Calculations on Al on Sn's site in Mg2SnS4 in Pnma (in the growth that favours it most) with r2SCAN with HSE06 band edges yield an E_f(q = +1, E_F = E_VBM) of 0.90 eV, an E_f(q = 0, E_F = E_VBM) of 1.03 eV and an E_f(q = -1, E_F = E_VBM) of 1.79 eV.
With r2SCAN+rVV10 with HSE06 band edges, we obtain for F replacing O in C₁₆H₁₄N₄O₆ in No. 14 (4e (0.17, 0.14, 0.02), μ_i from equilibrium with the host's decomposition phases) an E_f(q = +1, E_F = E_VBM) of 0.85 eV, an E_f(q = 0, E_F = E_VBM) of 2.62 eV and an E_f(q = -1, E_F = E_VBM) of 3.86 eV.
Calculations on Al replacing Mg in Zn₃MgSe₄ in No. 121 (at the defect's most favorable μ limit) with r2SCAN with HSE06 band edges yield an E_f(q = +1, E_F = E_VBM) of -1.74 eV and an E_f(q = 0, E_F = E_VBM) of 0.91 eV.
Calculations on a Ge vacancy in half-Heusler AlLiGe (at the defect's most favorable μ limit) with r2SCAN with HSE06 band edges (remark: further charges may be stable) yield an E_f(q = +2, E_F = E_VBM) of 2.61 eV, an E_f(q = +1, E_F = E_VBM) of 2.46 eV and an E_f(q = 0, E_F = E_VBM) of 2.67 eV.